First-principles data

Calculations on the reaction Hf(NMe2)4 → HfC8H24N4(H)* (in which the surface's O-H bond parts, with what it took from the surface in brackets; Hf(NMe2)4 = tetrakis(dimethylamido)hafnium) at a full inhibitor layer of dichlorodimethylsilane (bound by SiMe2Cl2 + H* → SiC2H6Cl* + HCl; 3.3 per nm²), less one molecule per cell, on a-HfO2 slab with 6.7 surface OH per nm² (simulation cell cross-section 1.19 nm²) with ωB97M-V//r²SCAN+rVV10 (remark: not checked against measurements; a product has no bond to the surface, and might desorb; one patch of a glass that a learned potential made) yield a ΔEr for forming the adsorbed products from the non-interacting reactants of -0.69 eV.